TiV2C in Cmmm was studied in r²SCAN, where its heat of formation equals -0.43 eV atom⁻¹.

Within Boltzmann equation in the hybrid HSE06, CuHg2BSe4 in I-4 (temperature: 300) is found to have an average κL at 300 K (HSE06, BTE) of 0.835 W m⁻¹ K⁻¹, a κL along the lowest-κ direction at 300 K (HSE06, BTE) of 0.83 W m⁻¹ K⁻¹, an anisotropy factor κ_lat(max)/κ_lat(min) at T = 300 K from the BTE with the HSE06 hybrid functional of 1.01, an average phonon linewidth-to-frequency ratio at 300 K from the Boltzmann transport equation with HSE06 of 3.98 % and a coherence fraction κC/κL at 300 K (HSE06, BTE) of 11.10 %.

UMg3Ir4 in P4/mmm was studied in r²SCAN, where its average volume per atom equals 16.1 Å^3/atom.

Within PBE0, of the electrons alone, at long wavelengths, BaBPO5 in P3221 is found to have a birefringence of 0.031 and an index of refraction (n) of 1.639.

Ca3MgSi2O8 in Pmc21 was studied in r2SCAN+U, where its ε_inf equals 2.85, its wavenumber of the softest optical phonon equals 48 cm^-1, its wavenumber of the highest vibrational mode at the Brillouin zone center with TO–LO splitting equals 1024 cm^-1 and its inverse effective dielectric constant (1/ε∞ − 1/ε_0) equals 0.236.

Sr2La2O5 in Cmce was studied in a fit to the RPA's screening (on r2SCAN's bands), where its range-separation parameter μ equals 1.41 Å⁻¹.

TiTa4B6 in Cmmm was studied in r²SCAN, where its heat of formation equals -0.94 eV atom⁻¹.

Sc3C in C2/m was studied in r²SCAN, where its signed spin polarisation of the current (majority +, minority −) equals 20 %, its smallest principal value of the plasma frequency tensor equals 1.51 eV, its intraband plasma frequency maximised over crystal directions equals 2.33 eV, its ρ × λ equals 24.3 10⁻¹⁶ Ω m², its best-axis resistivity scaling figure of merit ρ0 × λ equals 18.6 10⁻¹⁶ Ω m² and its (ρλ)_max (worst axis) equals 40.1 10⁻¹⁶ Ω m².

antiperovskite La3InN was studied in isotropic Eliashberg theory in r2SCAN, where its isotropic Migdal–Eliashberg critical temperature equals 0.0 K.

Within r²SCAN, the (332) facet of Ti2Si in I4/mcm is found to have a surface energy of 2.40 J/m2.

The (112) facet of chalcopyrite-type CuPN2 was studied in r2SCAN+rVV10 (remark: may be polar), where its surface energy equals 1.89 J/m2.

cinnabar-type HgSe in P3221 (temperature: 600, carriers: electrons, doping: 19) was studied in phonons at Γ and the response to a field (r2SCAN+rVV10), where its static dielectric constant used in AMSET equals 23.1 and its effective polar optical phonon energy equals 12 meV.